formula, space group, case, theory, remark, energy of substitution [eV]
BaPtSnGe2, I4mm, "Ag substituting for Pt, 1 in 5", DFT-r2SCAN, -, 1.49
Si6Ge5Sn, P-4m2, "Sb substituting for Ge (site 3 of 3), 1 in 20", DFT-HSE06, -, 1.08
Rh₄Si₂Y, "P4₂/mnm, #136", "substitutional In on the Si site, substitution level 1/8", DFT-r2SCAN, -, 2.22
BaPt₂Zn₂, "I4/mmm, #139", "substitutional La on the Ba site, substitution level 1/5", DFT-HSE06, -, -0.94
Mo₅Nb₃, "Im3̄m, #229", "substitutional Zr on the Nb site, substitution level 1/12", DFT-HSE06, -, 0.60
Cs₄Fe₂O₅, "C2/c, #15", "substitutional Ge on the Fe site, substitution level 1/8", DFT-PBEsol, not the ground state, -1.73
γ-O₃W, -, "substitutional Mg on the W site (site 1 of 2), substitution level 1/8", vdW-DF2, doubtful: it includes the strain energy of another functional's geometry, 7.07
Na2ZrGe2O7, P-1, "N substituting for O (site 4 of 7), 1 in 14", DFT-HSE06, -, 5.06
NbMoGe4, C2/m, "V substituting for Mo, 1 in 6", DFT-HSE06, -, 0.10
rhombohedral Bi₂Se₃, "R3̄m, #166", "substitutional Be on the Bi site, substitution level 1/14", PBEsol+D3(BJ), doubtful: it includes the strain energy of another functional's geometry, 0.87
MgYIn, P31m, "Al substituting for Mg, 1 in 9", DFT-PBEsol, -, 0.19
Au₂InLu₂, "P4/mbm, #127", "substitutional Cu on the Au site, substitution level 1/12", DFT-HSE06, -, 1.03
MoN₂V, "P6̄m2, #187", "substitutional Sb on the vanadium site, substitution level 1/9", DFT-HSE06, doubtful: it includes the strain energy of another functional's geometry, 7.45
Cd₃O₇Zn₄, "Cm, #8", "substitutional Fe on the Zn site (site 1 of 4), substitution level 1/12", DFT-PBEsol, -, 0.98
β-AgAlO₂, -, "substitutional B on the Al site, substitution level 1/8", OFR2, doubtful: it includes the strain energy of another functional's geometry, 1.82
CSi₅, "P2/m, #10", "substitutional Ga on the Si site (site 3 of 5), substitution level 1/20", DFT-PBEsol, -, 0.45